Task: estimate the r2SCAN result for orthorhombic KSrNb<sub>2</sub>O<sub>6</sub>F [Immm].
Answer: average Bader charge of K 0.89 e, average Bader charge of Sr 1.68 e, average Bader charge of Nb 2.83 e, average Bader charge of O -1.23 e and average Bader charge of F -0.86 e

Q: What does r2SCAN give for monoclinic Ag<sub>5</sub>BiSe<sub>6</sub> [C2/m]?
A: The average Bader charge of Ag is 0.41 e, the average Bader charge of Bi is 1.12 e and the average Bader charge of Se is -0.53 e.